Calculated properties

At the HSE06 hybrid DFT level, C₁₈H₄I₄N₄S₄ (P1̄, triclinic) (under 6 GPa pressure) shows a theoretical direct band gap of 1.790 eV.
According to r2SCAN meta-GGA, VRbBr₃ (P6₃/mmc, hexagonal) (uniaxial strain ∥ [11̄00]: -0.75%) has a largest atomic spin magnetic moment of 2.659 μ_B, a total energy per atom referenced to zero strain of 0.171 meV per atom and a uniaxial stress σ (positive in tension) of -0.203 GPa. Experimentally, unstrained VRbBr3 (P63/mmc) has an ordered moment of 1.53 μB (for V, neutron diffraction).
According to r2SCAN meta-GGA, BiCo₂MgO₆ (R3, rhombohedral) has an average DOS within approximately ±0.2 eV of the Fermi level of 0.383 states/eV per atom.
According to PET-OMat-S (machine-learned potential), YIn2BiTe4 (P2/m) has a bulk elastic modulus of 27 GPa.
At the MACE-MPA-0 (machine-learned potential) level, Ru₆AgPt (P2/m, monoclinic) (lattice fixed to that of CoAgRu₆) shows a G_H of 154.1 GPa, a Young's modulus (Voigt–Reuss–Hill average) of 397.4 GPa, a ν_H of 0.289, a longitudinal wave velocity of the polycrystalline aggregate of 6.215 km s⁻¹, a transverse sound velocity v_t of the polycrystalline aggregate of 3.384 km s⁻¹ and a Debye temperature from elastic constants of 466.0 K.
According to SevenNet-l3i5 (machine-learned potential), Nb₃GeO₆ (P6₃22, hexagonal) (+1.6% (0001) biaxial strain) has a cell volume per atom of 14.1 Å³/atom.
At the DFT (PBEsol) level, Fe8Li3ZnGe4 (I4/mmm) (remark: without LO-TO splitting) shows a top zone-centre optical mode of 537 cm^-1.
At the DFT (PBEsol) level, IrCu₂ (Cmcm, orthorhombic) shows a cell volume per atom of 12.4 Å³/atom.
At the PBEsol+DMFT level, AlMnLa (Imma, orthorhombic) shows a largest screened d-shell local moment in the paramagnetic phase of 3.272 μ_B and a maximum equal-time d-shell moment of 3.487 μ_B.
According to PBEsol+DMFT, Pt7Co (Fm-3m) (on the lattice of Ru7Co) has a largest screened d-shell local moment in the paramagnetic phase of 1.552 μ_B, a maximum equal-time d-shell moment of 1.853 μ_B and a quasi-particle mass in units of the bare band mass of 2.203.
According to DFT (PBEsol), CdAl4Sb4S (R3m) has a harmonic average of the effective mass of holes over crystal directions of 0.190 m0.
At the HSE06+D3(BJ) level, Y₂GeBr₂ (P3̄m1, trigonal) shows a theoretical direct band gap of 0.979 eV.